DFT results

Within ωB97X-D3(BJ), the transition state of the gas-phase protolysis MnCp2 + CH3SH → Mn(CH3S)Cp + CpH (sextet path) is found to have a H-C distance (forming bond) of 1.40 Å and a Mayer bond order of the forming H-C bond of 0.43.
Within r2SCAN+rVV10, a top Zn atom (originally bonded to 4 Cl) carrying 1 OH (the surface has 1 Cl fewer) on exposed (100) plane of delta-phase ZnCl2 (1.82 nm² cell) is found to have a Zn Bader charge of 1.25 e, a sum of the Bader charges of the ligands of -0.65 e, a distance the Zn atom is displaced outwards of -0.21 Å, a shortest zinc–surface bond length of 2.27 Å and a number of unbroken bonds between the Zn atom and the surface of 3.
Within r2SCAN+rVV10, the reaction P-O + CH3OH → P-OCH3 + H-O of one molecule with one P-O bond in borophosphosilicate glass (BPSG) with 3 B and 2 P atoms per 14 Si atoms (Si28B6P4O75 cell) (at one 1.57 Å bond picked for a low product, with the attacked P bonded to 4 O, and the leaving O to 1 P and 1 Si at an angle of 151° to the bond, in the product) (remark: the glass is a bond-switching model) is found to have a P···O separation of the attacked centre and the leaving atom of 3.18 Å, a distance of the molecule's oxygen atom from the attacked phosphorus atom of 1.56 Å, a distance between the O of the molecule and the transferred H of 3.91 Å and a distance of the transferred hydrogen atom from the leaving oxygen atom of 0.99 Å.
Within LAK on r2SCAN geometries, an O atom (bonded to 1 In and 2 Ga; 3.94 Å from the defect) at an O vacancy holding one H (charge -1; as H on metal; the missing O was bonded to 1 In, 1 Ga and 1 Zn; nearest metals Zn at 1.7 Å, Ga at 1.9 Å, In at 2.6 Å, Ga at 3.0 Å and Ga at 3.4 Å) in amorphous In-Ga-Zn-O (In:Ga:Zn = 1:2:1) (remark: such values missed their lab check; a learned potential made the glass; it may ionize in a larger cell; metals trap two of the electrons, and in HSE06 such forms are almost never as stable as charge +1) is found to have a ¹⁷O C_Q of 5.19 MHz.
A surface N atom (bonded to 3 Al, and to Al of the adsorbate; 1.8 Å below the adsorbate-free surface's top heavy atom) beside the adsorbed product of the step N-AlMe(OiPr)* + N2H4 → N-Al(OiPr)(NHNH2)* + CH4 (earlier: AlMe2(OiPr) monomer binds at N-H and loses Me as CH4) on AlN(10-10) with one NH2 on each surface Al atom and one H on each surface N atom (coverage 1.08 per nm²) was studied in r2SCAN+rVV10 (remark: the product may have lower forms), where its min. N-Al bond distance equals 1.85 Å, its longest N–Al bond equals 1.87 Å and its N–Al bond length to the adsorbate equals 1.94 Å.
Within rev-vdW-DF2, AlH3(N(CH3)3) adsorbed on Al/Ni-terminated NiAl(110) precovered with 2.4 dmap per nm² (1.64 nm² cell, dmap: 1-dimethylamino-2-propoxide) (remark: the layer has a lower arrangement that the search missed) is found to have a longest Al-H bond length in the adsorbate of 1.86 Å.
A free-standing 3.15 nm thick (100) film of PtAl2 in Fm-3m (21 atomic layers, both faces Al-terminated, 300 K, current along [001]) was studied in r2SCAN meta-GGA (remark: not checked against measurements), where its ballistic-limit G/W equals 31.9 G₀/nm, its Sharvin conductance per unit cross section G_Sh/A equals 0.785 ×10¹⁵ S/m², its ratio of ballistic conductance per cross-sectional area to that of the bulk equals 0.852 and its σ/σ_bulk (same constant τ) equals 0.773.
an In vacancy near the Al2O3/As-terminated In0.5Ga0.5As(001) interface (5.4 Å into the In0.5Ga0.5As from interface 2, the lower As-terminated (001) face of In0.5Ga0.5As against Al2O3, at a site bonded to 4 As) was studied in HSE06 hybrid DFT (remark: one site in one model; one charge is only metastable; this method missed its lab check; includes rebonding), where its vertical trap level above E_V of In0.5Ga0.5As, charge state -2 → -1 equals 0.10 eV, its E(q = -1, geometry of q = -2) − E(q = -1, relaxed geometry) equals 0.98 eV and its offset ΔQ of the potential energy minima in the configuration coordinate diagram, -1/-2 equals 12.2 amu^½ Å.
The reaction In-O + HBr → In-Br + H-O of one molecule with one In-O bond in amorphous InGaZnO4 (at one 2.08 Å bond picked as typical, with the attacked In bonded to 6 O, and the leaving O to 2 Ga and 2 In at angles of 104°, 122° and 131° to the bond) was studied in PBE0-D3(BJ) on r2SCAN+rVV10 geometries (remark: a learned potential made the glass), where its calculated band gap E_g at Γ of the pristine host (no molecule present) equals 3.34 eV.
The H_i–Ta_Hf complex in ordered Hf0.5Zr0.5O2 in Pc (net spin 1 μB at charge -1 and 0 μB at charge -2, in a metastable form at charge -1) was studied in HISS (remark: a lower electronic state was found; such values missed their lab check), where its structural relaxation energy of the q = -1 state from the atomic positions of the q = -2 state equals 1.31 eV, its Huang–Rhys factor S for relaxation in charge state -1 from the geometry of charge state -2 equals 55, its effective phonon energy ħΩ in charge state -1, along the -1/-2 configuration coordinate equals 20 meV, its structural relaxation energy of the q = -2 state from the atomic positions of the q = -1 state equals 1.40 eV, its Huang–Rhys factor S for relaxation in charge state -2 from the geometry of charge state -1 equals 47 and its effective phonon energy ħΩ in charge state -2, along the -1/-2 configuration coordinate equals 26 meV.
The reaction O-SiHMe(OEt)* + O3 → O-SiMe(OEt)(OOOH)* (oxidant's insertion; following O-H* + SiHMe(OEt)2 → O-SiHMe(OEt)* + EtOH; the grafted Si is bonded to one O of the surface) on α-cristobalite SiO2(101) with 4.9 single silanols per nm² (1.63 nm² cell) was studied in transition-state theory on HSE06-D3(BJ)//r2SCAN+rVV10 (remark: not checked against measurements; one determinant describes ozone poorly), where its lg(r/s⁻¹) per free surface site, gas → TS, 1 Torr, 100 °C equals -0.6, its lg(r/s⁻¹) per free surface site, gas → TS, 1 Torr, 200 °C equals -0.1, its lg(r/s⁻¹) per free surface site, gas → TS, 1 Torr, 300 °C equals 0.3, its lg(r/s⁻¹) per free surface site, gas → TS, 1 Torr, 400 °C equals 0.6, its log10 of the surface reaction rate constant in s⁻¹, starting from the adsorbed state, at 100 °C equals 7.6 and its log10 of the surface reaction rate constant in s⁻¹, starting from the adsorbed state, at 200 °C equals 8.5.
Within r2SCAN+rVV10, Pt(MeCp)Me3 adsorbed on bare GaN(10-10) (coverage 1.01 per nm², intact) (remark: partly dissociated, with a bond stretched by over 18%; at best metastable, as a reacted form is lower in r2SCAN+rVV10) is found to have a sum of the net atomic Bader charges over the adsorbate of -0.02 e and a vacuum level shift ΔE_vac due to adsorption of -0.69 eV.
the reaction Ir(C2H4)2(Cp)* → Ir(C2H4)2* + (Cp)* on Ir(111) precovered with 5.0 O per nm² (1.61 nm² cell) was studied in RPBE//rev-vdW-DF2 (remark: any barrier to entering the layer is left out; the saddle is mainly another motion than the bond's breaking), where its apparent activation barrier, referenced to the gas-phase reactant equals 2.01 eV.
Within transition-state theory with Eckart tunneling on PBE0-D3(BJ)//ωB97X-D3(BJ), the insertion SiF4(g) + SiF2(g) → SiF3SiF3(g) (remark: the same calculation in ωB97M-V missed its lab check on rates; may be far slower at low pressure) is found to have a log₁₀ of the second-order rate constant (cm³ molecule⁻¹ s⁻¹) in the infinite-pressure limit at 100 °C of -23.7, a log₁₀ of the second-order rate constant (cm³ molecule⁻¹ s⁻¹) in the infinite-pressure limit at 200 °C of -21.6, a log₁₀ of the second-order rate constant (cm³ molecule⁻¹ s⁻¹) in the infinite-pressure limit at 300 °C of -20.1 and a log₁₀ of the second-order rate constant (cm³ molecule⁻¹ s⁻¹) in the infinite-pressure limit at 400 °C of -19.1.
an O vacancy in amorphous In2O3 (Fermi level at the conduction band minimum, against ½O2) was studied in DD-PBE0 (remark: a learned potential made the glass; not checked against measurements), where its spread (σ) between samples of the formation energy at the lowest-energy site, charge state +2 equals 0.20 eV.
Within HSE06 hybrid DFT, a technetium-for-hafnium substitution in monoclinic HfO2 in P21/c, no. 14 (charge -1, spin 1, about C1 symmetry, nucleus: Tc with 6 O at 2.00 to 2.23 Å, part of the defect and with the most spin) (remark: transition-metal guests' couplings missed their lab check; the orbital term is left out, and may be large) is found to have a ⁹⁹Tc Fermi-contact hyperfine constant of -353 MHz and a technetium-99 anisotropic hyperfine coupling b (A∥ = a + 2b) of 77.1 MHz.
Within rev-vdW-DF2//r2SCAN+rVV10, the reaction O-H* + Si2Cl6 → O-Si(SiCl3)Cl2* + HCl (first ligand exchange; SiCl3 = trichlorosilyl) on hydroxylated MgO(111), with 13.1 bridging OH per nm² (0.91 nm² cell) (remark: not checked against measurements) is found to have an E_rxn (non-interacting reactants to non-interacting products) of -1.14 eV, a pre-desorption reaction energy E_rxn (vs. separated reactants) of -1.39 eV and an energy change on desorption of the product molecule (adsorbed → gas) of 0.25 eV.
rhombohedral InGaZnO4 (R3m) with P substituting for 11.1% of the Zn (1.4×10²¹ dopants per cm³) (crystal with Ga and Zn in separate layers, periodic array of neutral dopants, at the undoped r2SCAN lattice, site symmetry m, no spin-orbit coupling) was studied in TASK on r2SCAN geometries (remark: not checked against measurements; the host is distorted throughout the cell; another form is close in energy, and other methods may prefer it), where its Fermi energy E_F above the conduction-band minimum (CBM) equals 1.021 eV.
Within HSE06 at r2SCAN's lattice, the Ti_Si–P_C complex in 4H-silicon carbide (4H polytype, charge 0, Cs but nearly C3v symmetry) is found to have a mean separation of the defect's phosphorus atom from 3 neighbouring silicon atoms of 2.150 Å.
Within BEEF-vdW + harmonic transition-state theory on rescaled rev-vdW-DF2 geometries and vibrations, inward transport of hydrogen atoms at the (111)-oriented molybdenum surface (the most weakly bound atom of an adsorbed layer of 15.5 H atoms/nm² (8 per cell), with the others left on the surface, from its most stable site up to 2.15 Å deep to that 2.15 to 4.3 Å deep, no tunneling) (remark: not checked against measurements; the saddle leads to a state with another adatom moved) is found to have a log10 of the rate coefficient in 1/s at 200 °C of 9.8, a log10 of the rate coefficient in 1/s at 300 °C of 10.4 and a log10 of the rate coefficient in 1/s at 400 °C of 10.8.
Within r2SCAN meta-GGA, Mg-for-Hf substitution in the amorphous HfO2 layer of an Ru(0001)-electrode stack (2.9 Å from the electrode's outer plane at interface 1, at a site bonded to 5 O + 3 Ru, 10.5×10¹³ per cm²) (remark: one site in one model) is found to have a Bader electron transfer from the defect to the electrode of -0.76, a Mg–O bond length, the shortest bond of the Mg atom of 2.010 Å and a Bader charge on Mg of 1.76 e.
an extra Co atom in amorphous Y2Si2O7 (charge -1, Fermi level at mid-gap, mean over cells' lowest sites) was studied in DD-PBE0 on r2SCAN geometries (remark: not checked against measurements; a learned potential made the glass; the glass settled further in some cells), where its E_sol (ref. free Co atom) equals 0.83 eV.
Within HSE06 hybrid DFT, interstitial oxygen near the interface between amorphous HfO2 and the underlying amorphous In2O3 (1.0 Å into the amorphous In2O3 from interface 1, bonded to 1 Hf + 2 In at charge +2, bonded to 2 Hf + 2 In at charge -2, Fermi level at the VBM of amorphous In2O3, against O2 molecules) (remark: one site in one model; the defect moves or rebonds away from this site; not converged with the cell's size; its depth differs with its charge; not checked against measurements) is found to have a ΔH_f (q = -1) of 2.99 eV and a ΔH_f (q = -2) of 4.25 eV.
Within GGA-PBEsol, the step along [010] on the (100) surface of nickel in Fm-3m (unreconstructed, one layer high) (remark: the same calculation in r2SCAN+rVV10 missed its lab check) is found to have a step energy anisotropy β(this step)/β(step ∥ [011]) of 1.35 and a formation energy per unit step length extrapolated to the non-interacting step limit from terrace widths between 5.2 and 12.1 Å of 115.9 meV/Å.
Zn2SnO4 (P4122) with 12.5% of the Zn sites occupied by W (3.1×10²¹ cm⁻³) (periodic array of neutral dopants, site beside 6 O, at the undoped r2SCAN lattice, site symmetry 2, no spin-orbit coupling) was studied in HSE06 on r2SCAN geometries (remark: this method missed its lab check), where its conduction-electron optical mass m_opt equals 0.587 m_0 and its bare free-carrier plasmon energy equals 2.69 eV.
Within TASK, C-site B near the boundary between SiO2 and polar-face 4H-SiC (3.8 Å into the 4H-SiC from interface 1, the Si face, (0001), of 4H-SiC against SiO2) (remark: one site in one model; the same calculation in HSE06 missed its lab check) is found to have a (0/-1) charge transition level above the VBM of 4H-SiC of 0.42 eV.
boron arsenide in F-43m (in biaxial tension in (110), equal strains in the plane, free along its normal) was studied in r2SCAN meta-GGA, where its in-plane Cauchy stress (σ_1 + σ_2)/2 under 12% biaxial strain equals 25.6 GPa, its in-plane Cauchy stress (σ_1 + σ_2)/2 under 14% biaxial strain equals 26.8 GPa, its in-plane Cauchy stress (σ_1 + σ_2)/2 under 16% biaxial strain equals 27.2 GPa, its in-plane Cauchy stress (σ_1 + σ_2)/2 under 18% biaxial strain equals 27.0 GPa and its in-plane Cauchy stress (σ_1 + σ_2)/2 under 20% biaxial strain equals 26.0 GPa.
Within r2SCAN meta-GGA, an O atom (bonded to 2 Ga and 1 Zn; 3.63 Å from the defect) at an O vacancy (charge +2; the missing O was bonded to 1 Ga and 3 Zn; nearest metals Zn at 2.2 Å, Ga at 2.2 Å, Zn at 2.2 Å, Zn at 2.6 Å and Ga at 3.2 Å) in amorphous In-Ga-Zn oxide (In:Ga:Zn = 2:1:3) (remark: not checked against measurements; a learned potential made the glass; includes a lasting rearrangement of the glass; without the cell's charged background, about 0.2 eV higher per unit of positive charge; with the core hole its sign may differ) is found to have an initial-state O 1s binding energy relative to the average for oxygen in the defect-free film of 0.49 eV and an O 1s BE shift (initial state only, same atom, defective minus pristine) of -0.06 eV.
Within r2SCAN+rVV10, B1 CaO with 1 substitutional Sr on the Ca sublattice per 16-formula-unit supercell (stress-free, space group Im-3m) (remark: not checked against measurements) is found to have a fraction of O character at the top of the valence band of 0.98, a fractional contribution of calcium to the conduction band edge of 0.90 and a fractional contribution of strontium to the conduction band edge of 0.08.
Within rev-vdW-DF2, an ordered monolayer of the amine C12H27N (R-NH2 → RNH2*, R = dodecyl) on bare RuO2(110) (5.1 molecules per nm², 2 per cell) (remark: this kind of calculation missed its lab check; r2SCAN+rVV10's magnetism here may be an artefact; such tilts were far too large; not every molecule is bonded to the surface; without spin, though the layer may be magnetic) is found to have an average inclination of the tails to the substrate normal of 24.5 degrees.
An O atom (bonded to 2 In and 2 Zn; 2.85 Å from the defect) at an O vacancy holding one H (charge -1; as H on metal; the missing O was bonded to 4 Zn; nearest metals Zn at 1.8 Å, Zn at 1.8 Å, Zn at 2.0 Å, Zn at 2.1 Å and Zn at 2.9 Å) in amorphous InZnO_x (In/Zn = 1/2) was studied in HSE06 on r2SCAN geometries (remark: such values missed their lab check; a learned potential made the glass; it may ionize in a larger cell; metals trap two of the electrons, and in HSE06 such forms are almost never as stable as charge +1), where its ¹⁷O C_Q equals -2.08 MHz.
the Ru(10-10) surface carrying 17.4 adsorbed sulfur atoms per nm², with no termination before adsorption (0.92 nm² cell) was studied in r2SCAN+rVV10 (remark: a rebuilt layer, which a real surface needn't reach; from a provisional projection; r2SCAN+rVV10's magnetism here may be an artefact), where its average S–Ru ICOHP of added S bonded to 2 Ru equals -4.46 eV and its mean ICOBI per S–Ru bond, added S with 2 Ru neighbours equals 0.82.